Calculated properties

According to r2SCAN+rVV10, ZnMe2 adsorbed on α-quartz SiO2(0001) with 9.7 geminal silanols per nm² (intact molecule, surface coverage 0.70 nm^-2) has a distortion energy of the surface on adsorption of 0.02 eV, a deformation energy of the adsorbate of 0.01 eV, an interaction energy of the strained adsorbate and surface in the distortion/interaction analysis of -0.48 eV and an Ec^nl contribution to E_ads of -0.23 eV.
At the r2SCAN+rVV10 level, the HCl/Ge(100) adsorption system, bare p(2×2) substrate with buckled dimers (intact molecule, surface coverage 0.78 nm^-2) (remark: at best metastable, as a reacted form is lower in r2SCAN+rVV10) shows a distortion energy of the surface on adsorption of 0.08 eV, a deformation energy of the adsorbate of 0.08 eV, an interaction energy of the strained adsorbate and surface in the distortion/interaction analysis of -0.57 eV, an Ec^nl contribution to E_ads of -0.12 eV, a zero-point energy change upon adsorption (ΔZPE) of 0.02 eV and a harmonic wavenumber of the highest-frequency adsorbate mode of 1929 cm^-1.
According to r2SCAN+rVV10, HfCl₄ adsorption on chlorinated rutile-phase TiO₂(110) (2.6 Cl_t and 2.6 Cl_br per nm²) (intact molecule, surface coverage 0.87 nm^-2) has a distortion energy of the surface on adsorption of 1.09 eV, a deformation energy of the adsorbate of 2.35 eV, an interaction energy of the strained adsorbate and surface in the distortion/interaction analysis of -4.50 eV, an Ec^nl contribution to E_ads of -0.61 eV, a zero-point energy change upon adsorption (ΔZPE) of 0.03 eV and a harmonic wavenumber of the highest-frequency adsorbate mode of 383 cm^-1.
At the r2SCAN+rVV10 level, EtSH adsorbed on Si0.5Ge0.5(100), with OH on each dimer's Si and H on its Ge, on alternate sides of the row (intact molecule, surface coverage 0.82 nm^-2) (remark: one random arrangement of the alloy) shows a distortion energy of the surface on adsorption of 0.15 eV, a deformation energy of the adsorbate of 0.01 eV, an interaction energy of the strained adsorbate and surface in the distortion/interaction analysis of -0.74 eV and an Ec^nl contribution to E_ads of -0.24 eV.
According to r2SCAN+rVV10, EtOH adsorbed on β-Si3N4(0001) with 6.0 NH2 and 6.0 NH per nm² (intact molecule, surface coverage 0.67 nm^-2) has a distortion energy of the surface on adsorption of 0.19 eV, a deformation energy of the adsorbate of 0.02 eV, an interaction energy of the strained adsorbate and surface in the distortion/interaction analysis of -0.78 eV and an Ec^nl contribution to E_ads of -0.16 eV.
At the r2SCAN+rVV10 level, acetic acid adsorbed on amorphous HfO2 with 6.7 OH per nm² (coverage 0.84 per nm², intact) (remark: one small patch, and a learned potential made the glass) shows a distortion energy of the surface on adsorption of 0.30 eV, a deformation energy of the adsorbate of 0.19 eV, an interaction energy of the strained adsorbate and surface in the distortion/interaction analysis of -1.82 eV and an Ec^nl contribution to E_ads of -0.35 eV.
At the r2SCAN+rVV10 level, GaMe3 adsorbed on bare Si(100), with buckled dimers (p(2×2)) (intact molecule, surface coverage 0.85 nm^-2) (remark: at best metastable, as a reacted form is lower in r2SCAN+rVV10) shows a distortion energy of the surface on adsorption of 0.17 eV, a deformation energy of the adsorbate of 0.21 eV, an interaction energy of the strained adsorbate and surface in the distortion/interaction analysis of -0.97 eV and an Ec^nl contribution to E_ads of -0.32 eV.
At the r2SCAN+rVV10 level, CH₂F₂ on clean α-Al₂O₃(0001) (intact molecule, surface coverage 0.73 nm^-2) shows a distortion energy of the surface on adsorption of 0.20 eV, a deformation energy of the adsorbate of 0.17 eV, an interaction energy of the strained adsorbate and surface in the distortion/interaction analysis of -1.32 eV, an Ec^nl contribution to E_ads of -0.17 eV, a zero-point energy change upon adsorption (ΔZPE) of 0.04 eV and a harmonic wavenumber of the highest-frequency adsorbate mode of 3186 cm^-1.
According to r2SCAN+rVV10, Sn(NMe2)4 adsorbed on Ru(0001), with a quarter layer of O in hcp hollows (2×2) (coverage 0.99 per nm², intact) (remark: at best metastable, as a reacted form is lower in r2SCAN+rVV10; a bond of the surface opens) has a distortion energy of the surface on adsorption of 0.67 eV, a deformation energy of the adsorbate of 2.56 eV, an interaction energy of the strained adsorbate and surface in the distortion/interaction analysis of -6.35 eV and an Ec^nl contribution to E_ads of -1.49 eV.
According to r2SCAN+rVV10, SF₄ on an otherwise clean W(110) surface (intact molecule, surface coverage 0.88 nm^-2) (remark: at best metastable, as a reacted form is lower in r2SCAN+rVV10) has a distortion energy of the surface on adsorption of 0.05 eV, a deformation energy of the adsorbate of 0.16 eV, an interaction energy of the strained adsorbate and surface in the distortion/interaction analysis of -0.62 eV, an Ec^nl contribution to E_ads of -0.27 eV, a zero-point energy change upon adsorption (ΔZPE) of 0.00 eV and a harmonic wavenumber of the highest-frequency adsorbate mode of 836 cm^-1.
At the r2SCAN+rVV10 level, NH3 adsorbed on diamond(111), with one H on each top C atom (coverage 1.14 per nm², intact) shows a distortion energy of the surface on adsorption of 0.00 eV, a deformation energy of the adsorbate of 0.00 eV, an interaction energy of the strained adsorbate and surface in the distortion/interaction analysis of -0.14 eV, an Ec^nl contribution to E_ads of -0.08 eV, a zero-point energy change upon adsorption (ΔZPE) of 0.02 eV and a harmonic wavenumber of the highest-frequency adsorbate mode of 3582 cm^-1.